Calculated properties

Na2ZnH2Te in Pnma by r²SCAN+rVV10 -> mass density 3.30 g/cm³, ΔE vs. competing phases 71 meV atom⁻¹, cohesive energy 2.34 eV/atom